First-principles data

Calculations on the monoanion [Au(NO₃)(OH)]⁻ in water solution (linear, singlet, ligand bound by 1 O; ligand, in any protonation state: nitrate) with ωB97M-V/SMD//B3LYP-D4 with no outer waters yield a HOMO energy of -9.346 eV, a LUMO energy (may be a diffuse state) of 0.783 eV, a continuum solvation energy of -215.7 kJ/mol and a dipole moment (about the center of mass) of 4.68 D. With rev-vdW-DF2 with HSE06 band edges, we obtain for interstitial Ti in Al4Sb3As in P-43m (an ordered alloy, with the pure elements as reservoirs) (remark: a lower state may be missing; not checked against measurements) a formation energy with Fermi level in mid gap of 0.97 eV and a most stable charge with Fermi level in mid gap of 1 e.